DFT results

(10-13)-oriented α-Zr surface (No. 194) by r²SCAN+D4 => work function 3.51 eV [expt.: Zr (α, P63/mmc): work function = 4.05 eV]
BiAuP2S6 (R3) by G₀W₀@r²SCAN (with r²SCAN's spin-orbit coupling added) => theoretical least direct gap by G0W0 with spin-orbit coupling 2.69 eV, theoretical excess of the least direct gap over the band gap by G0W0 with spin-orbit coupling 0.26 eV
Cu2CdGeO4 (No. 10) by r²SCAN with independent particles and HSE06's gap, at 589 nm => birefringence at 589 nm, if that lies below the direct gap 0.265, refractive index at 589 nm, if that lies below the direct gap 2.28
(100)-oriented CuTi6NbN8 surface (No. 225) by DFT (r2SCAN) => surface energy 1.11 J/m²
(010)-oriented BiNbO4 surface (No. 15) by DFT (r2SCAN) => surface energy 0.49 J/m²
HfB12 (No. 225) by DFT (r2SCAN) => net moment 0.00 μB per atom
TiNiPd2 (No. 63) by DFT (r2SCAN) => energy of formation -0.56 eV per atom
ZnIn2GeN4 (No. 31), temperature: 300, grain: 20 by Boltzmann equation in PET-MAD, on a structure that the potential relaxed and DFT didn't => mean lattice thermal conductivity at 300 K by the Boltzmann equation in a learned potential 35.60 W/(m K), lattice thermal conductivity in its best direction at 300 K by the Boltzmann equation in a learned potential 37.42 W/(m K), lattice thermal conductivity in its worst direction at 300 K by the Boltzmann equation in a learned potential 33.73 W/(m K), ratio of the best direction's lattice thermal conductivity to the worst's at 300 K by the Boltzmann equation in a learned potential 1.11, mean lattice thermal conductivity with one isotope of each element at 300 K by the Boltzmann equation in a learned potential 36.71 W/(m K), mean width of the phonons, as a share of their frequency, at 300 K by the Boltzmann equation in a learned potential 0.70 %
CdSnBi2 (No. 115) by r²SCAN+rVV10 => energy of formation 0.08 eV per atom
Ca2Ni15Sb2 (No. 166) by DFT (r2SCAN) => energy of formation -0.01 eV per atom
NaPTeO5 (No. 2) by r²SCAN+rVV10 => energy of formation -1.98 eV per atom
RbSr10SnSb9 (No. 9) by r²SCAN+rVV10 => density 4.98 g/cm³, energy above competing phases -2 meV/atom, cohesive energy 3.47 eV/atom
LiAlSiS4 (No. 7) by DFT (r2SCAN) => energy of formation -1.15 eV per atom
NaMgP (P63mc) by TASK => theoretical excess of the least direct gap over the band gap in TASK 0.42 eV
CsRb2BaBi4O12 (No. 123) by r²SCAN+rVV10 => volume 15.4 Å³ per atom
Ba3ZrSnO6 (No. 167) by DFT (r2SCAN) => volume 17.8 Å³ per atom